| Formula | Space group | Functional | Incompressibility [GPa] |
|---|---|---|---|
| Li₇Cd₅GaGe₃O₁₆ | P1, no. 1 | r2SCAN | 83 |
| CuAu₈As | P3̄1m, no. 162 | PBEsol | 129 |
| GdSnI8O23F | P1 | r2SCAN | 31 |
| CeZr₂CN₂ | C2/m, no. 12 | r2SCAN | 209 |
| Ti₂Ge | P6̄2m, no. 189 | r2SCAN | 141 |
| SrCu₆In₆ | Immm, no. 71 | r2SCAN | 85 |
| Sc₈ThGe₂S₈ | Cmcm, no. 63 | r2SCAN | 94 |
| Sc₄P₃ | I4/mmm, no. 139 | r2SCAN | 88 |
| Mg₂Zn₅AlOF₁₅ | Pmm2, no. 25 | r2SCAN | 117 |
| Ti₉V₉Zn₁₇Ga₃₇ | Immm, no. 71 | r2SCAN | 106 |
| Ba₃Ga₃Ge₂TaO₁₄ | P321, no. 150 | r2SCAN | 98 |
| monoclinic TlGaS2 | C2/c | r²SCAN+rVV10 | 40 |
| RhPd6Ag7Zn6 | Cm | r2SCAN | 138 |
| Pb₂AlTaO₆ | Fm3̄m, no. 225 | r2SCAN | 192 |
| Zr₇W₂Ge₂C₈ | P6₃/mmc, no. 194 | LDA | 231 |
| CsSr₂Ni₂Ir₄Ge₂Si₂As₂ | I4/mmm, no. 139 | r2SCAN | 72 |